Calculated properties

## an isolated pair of neutral O and Rh atoms, lowest electronic state found, relative to the separate atoms
scalar-relativistic ωB97M-V results
remark: not checked against measurements
energy relative to the separated atoms at R = 1 Å: 36.85 eV
energy relative to the separated atoms at R = 1.1 Å: 19.71 eV
energy relative to the separated atoms at R = 1.2 Å: 9.037 eV
energy relative to the separated atoms at R = 1.3 Å: 2.559 eV
energy relative to the separated atoms at R = 1.4 Å: -1.157 eV
energy relative to the separated atoms at R = 1.5 Å: -3.111 eV